Calculated properties

crystal & method & remark & enthalpy of bond dissociation at 298 K [kJ/mol] \\
\hline
gas-phase reaction Ti(OMe)4(NH2Me) → Ti(OMe)4 + MeNH2 & ωB97M(2)//PBE0-D3(BJ) & not checked against measurements & 59.2 \\